Q: What does r²SCAN+rVV10 give for Cl-covered Au(100) at a coverage of 0.7 Cl atoms/nm², starting from the clean surface (1.34 nm² cell) (remark: from a provisional projection)?
A: The baseline mean ICOHP per surviving Au–Au back bond, prior to modification, surface Au that goes on to bond 1 added Cl is -0.71 eV and the avg. ICOHP (Au–Au back bonds, intact), after modification, surface Au bound to 1 added Cl is -0.64 eV.